Simulation summary

| formula | case | functional | remark | Fermi level position above the InAs VBM where the stable charge state changes between +3 and +1 [eV] | Fermi level position above the InAs VBM where the stable charge state changes between +2 and +1 [eV] | Fermi level position above the InAs VBM where the stable charge state changes between +1 and 0 [eV] | Fermi level position above the InAs VBM where the stable charge state changes between -1 and -2 [eV] |
|---|---|---|---|---|---|---|---|
| an As vacancy near the interface of HfO2 on In-terminated InAs(001) | 8.1 Å into the InAs from interface 1, the upper cation-terminated (001) face of InAs against HfO2, at a site bonded to 4 In | TASK | one site in one model; one charge is only metastable; the same calculation in HSE06 missed its lab check | -0.27 | -0.60 | 0.61 | 1.28 |